compound & system & theory & remark & result \\
\hline
amorphous ternary oxide containing gallium and zinc in a mole ratio of 1 to 1 & O atom (bonded to 1 Ga and 3 Zn at 1.87 to 2.07 Å), defect-free quenched configuration #7 & LAK on r2SCAN geometries & such values missed their lab check; a learned potential made the glass & ¹⁷O C_Q 2.96 MHz \\
amorphous InGaZnO4 with a low mass density of 4.75 g cm⁻³ & O atom (bonded to 2 In, 1 Ga and 1 Zn; 3.08 Å from the defect) at an O vacancy holding one H (charge -1; as H on metal; the missing O was bonded to 3 In; nearest metals In at 1.7 Å, In at 1.7 Å, In at 2.2 Å, Zn at 3.1 Å and Zn at 3.3 Å) & r²SCAN & such values missed their lab check; a learned potential made the glass; it may ionize in a larger cell; metals trap two of the electrons, and in HSE06 such forms are almost never as stable as charge +1; the sign means little, as η is near 1 & ¹⁷O C_Q -2.72 MHz; asymmetry parameter of the nuclear quadrupole interaction 0.99 \\
amorphous InGaZnO_x (In/Ga/Zn molar ratio 1/1/2) & O atom (bonded to 1 In, 1 Ga and 1 Zn; 3.42 Å from the defect) at an O vacancy holding one H (charge +1; as H on metal; the missing O was bonded to 1 Ga and 2 Zn; nearest metals Ga at 1.9 Å, Zn at 1.9 Å, Zn at 2.5 Å, Ga at 3.3 Å and Zn at 3.4 Å) & HSE06 on r2SCAN geometries & such values missed their lab check; a learned potential made the glass; the sign means little, as η is near 1 & ¹⁷O C_Q 5.03 MHz \\
amorphous ternary oxide containing gallium and zinc in a mole ratio of 5 to 1 & O atom (bonded to 3 Ga; 1.63 Å from the defect) at an O vacancy holding two H (charge +2; as one H on metal and a hydroxyl; the missing O was bonded to 3 Ga; nearest metals Ga at 1.6 Å, Ga at 2.6 Å, Ga at 3.0 Å, Ga at 3.3 Å and Ga at 3.3 Å) & HSE06 on r2SCAN geometries & such values missed their lab check; a learned potential made the glass & ¹⁷O C_Q 3.24 MHz \\